Relaxed structures from a DFT study of these cases:
- the reaction In(OH)2* + F* + H2O(g) → In(OH)3* + HF(g) at a top In atom (originally bonded to 6 F) on InF3(01-12)
- the reaction In(OH)3* → In vacancy + In(OH)3(g) at a top In atom (originally bonded to 6 F) on InF3(01-12)
- the reaction In* + 3 F* → In vacancy + InF3(g) at a top In atom (originally bonded to 6 F) on InF3(01-12)
- the reaction In* + 3 F* + 3 H2O(g) → In vacancy + In(OH)3(g) + 3 HF(g) at a top In atom (originally bonded to 6 F) on InF3(01-12)
- the vacancy left by removing a top In atom (originally bonded to 6 F) and 3 F on InF3(01-12)
- the etch reaction InF3(s) + 3 H2O(g) → In(OH)3(g) + 3 HF(g) of bulk InF3 (R-3c)
- a top In atom (originally bonded to 6 F) carrying 2 OH (the surface has 2 F fewer) on InF3(01-12)
- a top In atom (originally bonded to 6 F) carrying 3 OH (the surface has 3 F fewer) on InF3(01-12)

They can include metastable forms and reference structures, such as a clean host or a free molecule. Learned potentials proposed many of the starting structures, and made any amorphous part.

A slab (F69H3In24O3), relaxed in r2SCAN+rVV10 with the first 24 atoms held:
99
Lattice="11.4597 0 0 5.7299 10.2496 0 0 0 30" pbc="T T F"
F 4.925 1.24 6.003
F 10.655 1.24 6.003
F 7.801 6.435 6
F 13.531 6.436 6
F 10.554 8.828 6.565
F 16.284 8.828 6.565
F 7.689 9.105 6.56
F 13.419 9.105 6.56
F 5.389 3.709 6.727
F 11.118 3.709 6.727
F 2.524 3.971 6.723
F 8.254 3.971 6.723
In 0.406 0.037 7.272
In 6.136 0.037 7.272
F 1.966 1.437 7.312
F 7.696 1.437 7.312
In 3.796 2.465 7.317
In 9.526 2.465 7.317
In 6.662 5.218 7.319
In 12.392 5.218 7.319
F 4.825 6.239 7.313
F 10.555 6.239 7.314
In 9 7.645 7.278
In 14.73 7.645 7.277
F 4.75 1.011 8.485
F 10.44 0.982 8.475
F 7.565 6.711 8.467
F 13.299 6.705 8.469
F 9.634 8.369 9.122
F 15.339 8.368 9.131
F 6.768 9.6 9.129
F 12.496 9.572 9.126
F 3.72 3.346 9.201
F 9.438 3.338 9.202
F 6.612 4.292 9.18
F 12.338 4.302 9.187
F 3.023 0.879 10.541
F 5.819 6.745 10.502
F 11.559 6.76 10.514
F 8.732 0.862 10.633
F 8.786 5.893 10.626
F 5.959 1.752 10.729
F 11.662 1.779 10.684
F 14.514 5.907 10.651
In 1.226 0.005 11.112
In 4.093 2.554 11.103
In 9.803 2.567 11.111
In 6.928 5.1 11.082
In 12.662 5.104 11.091
In 9.777 7.645 11.087
In 15.521 7.657 11.098
In 12.663 10.218 11.105
F 7.91 8.442 11.457
F 13.662 8.459 11.536
F 5.087 4.292 11.594
F 10.835 4.287 11.62
F 10.858 9.339 11.587
F 16.605 9.351 11.553
F 2.287 3.42 11.676
F 8.026 3.45 11.682
O 1.407 0.789 13.049
H 1.368 1.758 13.018
F 7.216 5.853 13.012
F 12.955 5.869 13.015
F 10.157 6.843 12.981
F 4.437 6.929 13.018
F 7.104 0.618 13.083
F 4.201 1.845 13.077
F 9.956 1.912 13.099
F 9.095 9.161 13.716
F 6.305 3.393 13.76
F 12.114 3.41 13.785
F 14.992 9.314 13.757
F 11.953 8.725 14.802
F 3.297 3.933 14.894
F 9.081 4.054 14.933
In 7.183 4.922 14.869
In 12.964 5.005 14.898
In 10.093 7.733 14.853
In 4.424 7.804 14.914
In 7.713 10.246 14.896
In 13.482 10.158 14.925
In 4.848 2.502 14.959
In 10.572 2.591 14.97
O 6.363 8.646 15.135
F 14.249 6.534 15.418
F 8.354 6.577 15.401
H 6.912 7.881 15.376
F 5.581 6.142 15.462
F 11.331 6.214 15.471
F 8.972 1.447 15.644
F 6.18 1.024 15.689
F 11.804 1.104 15.678
O 3.378 1.289 15.83
F 6.09 3.711 16.22
F 11.805 3.807 16.215
F 9.13 8.947 16.24
F 14.667 8.975 16.217
H 3.82 0.667 16.426

A slab (F69H3In24O3), relaxed in r2SCAN+rVV10 with the first 24 atoms held:
99
Lattice="11.4597 0 0 5.7299 10.2496 0 0 0 30" pbc="T T F"
F 4.925 1.24 6.003
F 10.655 1.24 6.003
F 7.801 6.435 6
F 13.531 6.436 6
F 10.554 8.828 6.565
F 16.284 8.828 6.565
F 7.689 9.105 6.56
F 13.419 9.105 6.56
F 5.389 3.709 6.727
F 11.118 3.709 6.727
F 2.524 3.971 6.723
F 8.254 3.971 6.723
In 0.406 0.037 7.272
In 6.136 0.037 7.272
F 1.966 1.437 7.312
F 7.696 1.437 7.312
In 3.796 2.465 7.317
In 9.526 2.465 7.317
In 6.662 5.218 7.319
In 12.392 5.218 7.319
F 4.825 6.239 7.313
F 10.555 6.239 7.314
In 9 7.645 7.278
In 14.73 7.645 7.277
F 4.745 1.008 8.485
F 10.441 0.984 8.476
F 7.566 6.708 8.47
F 13.3 6.704 8.469
F 9.65 8.351 9.125
F 15.34 8.368 9.132
F 6.765 9.61 9.131
F 12.499 9.568 9.121
F 3.718 3.348 9.198
F 9.445 3.333 9.205
F 6.615 4.283 9.177
F 12.34 4.296 9.186
F 5.806 6.721 10.494
F 11.564 6.747 10.524
F 8.742 0.847 10.636
F 3.031 0.864 10.559
F 8.803 5.874 10.622
F 14.516 5.894 10.642
F 5.966 1.744 10.713
F 11.67 1.761 10.7
In 4.101 2.547 11.09
In 9.811 2.554 11.111
In 6.939 5.095 11.075
In 12.667 5.091 11.091
In 9.78 7.634 11.098
In 15.518 7.646 11.094
In 6.962 10.235 11.126
In 12.667 10.211 11.099
F 7.887 8.398 11.384
F 13.659 8.45 11.529
F 5.101 4.276 11.598
F 10.847 4.267 11.631
F 10.866 9.33 11.589
F 16.611 9.329 11.568
F 2.299 3.41 11.678
F 8.034 3.441 11.675
F 7.235 5.865 12.999
F 12.97 5.856 13.016
F 10.176 6.82 12.988
F 4.396 6.909 13.016
F 7.106 0.644 13.067
O 1.414 0.751 13.074
H 1.374 1.72 13.06
F 4.235 1.837 13.068
F 9.961 1.9 13.105
F 9.02 9.082 13.615
F 6.353 3.403 13.74
F 12.129 3.389 13.795
F 14.966 9.308 13.752
In 10.082 7.754 14.842
F 11.964 8.72 14.761
In 4.862 2.553 14.917
F 3.334 3.991 14.882
F 9.102 4.052 14.938
In 7.209 4.935 14.858
In 12.949 5 14.898
In 4.372 7.78 14.912
In 7.711 10.162 14.908
In 13.458 10.174 14.909
In 10.582 2.568 14.975
O 6.293 8.612 15.158
F 5.559 6.105 15.426
F 8.343 6.59 15.418
H 6.826 7.844 15.42
F 11.321 6.218 15.458
F 14.216 6.529 15.463
F 6.083 1.002 15.639
F 8.951 1.452 15.642
F 11.838 1.093 15.683
F 3.281 1.434 15.663
F 6.115 3.696 16.203
F 11.803 3.799 16.221
O 9.105 9.046 16.206
F 14.619 8.985 16.21
H 9.689 9.702 16.605

A slab (F69H3In24O3), relaxed in r2SCAN+rVV10 with the first 24 atoms held:
99
Lattice="11.4597 0 0 5.7299 10.2496 0 0 0 30" pbc="T T F"
F 4.925 1.24 6.003
F 10.655 1.24 6.003
F 7.801 6.435 6
F 13.531 6.436 6
F 10.554 8.828 6.565
F 16.284 8.828 6.565
F 7.689 9.105 6.56
F 13.419 9.105 6.56
F 5.389 3.709 6.727
F 11.118 3.709 6.727
F 2.524 3.971 6.723
F 8.254 3.971 6.723
In 0.406 0.037 7.272
In 6.136 0.037 7.272
F 1.966 1.437 7.312
F 7.696 1.437 7.312
In 3.796 2.465 7.317
In 9.526 2.465 7.317
In 6.662 5.218 7.319
In 12.392 5.218 7.319
F 4.825 6.239 7.313
F 10.555 6.239 7.314
In 9 7.645 7.278
In 14.73 7.645 7.277
F 4.728 0.991 8.482
F 10.466 1.004 8.487
F 7.56 6.713 8.465
F 13.289 6.716 8.464
F 9.63 8.367 9.126
F 15.35 8.368 9.129
F 6.774 9.6 9.128
F 12.502 9.578 9.122
F 3.714 3.321 9.213
F 9.436 3.341 9.196
F 6.606 4.293 9.182
F 12.36 4.296 9.181
F 5.827 6.747 10.516
F 11.57 6.774 10.508
F 3.013 0.864 10.641
F 8.736 0.873 10.609
F 8.784 5.907 10.622
F 14.526 5.907 10.614
F 5.943 1.756 10.724
F 11.692 1.76 10.736
In 4.084 2.564 11.13
In 9.822 2.565 11.098
In 6.938 5.096 11.082
In 12.67 5.115 11.082
In 9.788 7.648 11.095
In 15.519 7.65 11.096
In 6.945 10.228 11.121
In 12.669 10.232 11.097
F 10.815 4.319 11.532
F 7.911 8.43 11.459
F 13.671 8.474 11.523
F 5.101 4.291 11.615
F 10.874 9.341 11.581
F 16.592 9.355 11.557
F 8.041 3.446 11.676
F 2.312 3.469 11.701
F 7.236 5.84 13.013
F 13.001 5.964 12.97
F 10.176 6.849 12.995
F 4.433 6.929 13.019
F 1.348 0.584 13.114
F 7.121 0.639 13.071
F 4.217 1.816 13.091
F 9.968 1.89 13.076
F 11.993 3.595 13.71
F 9.128 9.184 13.677
F 6.333 3.379 13.77
F 14.998 9.315 13.751
In 12.976 5.068 14.834
F 12.027 8.683 14.783
In 10.622 2.598 14.917
F 3.339 4.033 14.866
In 7.21 4.916 14.871
In 4.42 7.805 14.915
In 10.123 7.751 14.862
In 13.492 10.18 14.91
In 4.84 2.523 14.952
F 9.118 4.059 14.973
In 7.775 10.151 14.979
O 6.352 8.611 15.192
F 5.577 6.113 15.439
F 8.354 6.591 15.393
F 14.236 6.582 15.444
H 6.878 7.829 15.427
F 11.317 6.179 15.484
F 6.092 0.969 15.641
F 11.839 1.087 15.611
F 8.99 1.473 15.606
O 3.186 1.509 15.8
H 2.547 2.182 16.073
F 6.11 3.688 16.222
F 12.005 3.717 16.178
F 14.681 9.019 16.217
O 9.172 8.994 16.268
H 9.752 9.644 16.683
